[r²SCAN] BaEuGa4O8 in Imm2: mean Bader basin volume (Ba) = 25.5 Å³, mean Bader basin volume (Eu) = 17.8 Å³, mean Bader basin volume (Ga) = 9.0 Å³, mean Bader basin volume (O) = 15.6 Å³